{"compound": "low-density a-InGaZnO4 (ρ = 5.53 g/cm³)", "system": "O atom (neighbours Ga at 1.91 Å (which has 5 O), Zn at 2.01 Å (4 O), Zn at 2.03 Å (4 O), Zn at 2.19 Å (5 O)), pristine structure from quench run 5, 1 eV line broadening, absolute energy scale set by the measured peak of ZnO", "method": "LAK with a full core hole on r2SCAN geometries", "remark": "such values missed their lab check; a learned potential made the glass", "peak energy of the O K-edge absorption (5th of 5 peaks) [eV]": 547.3}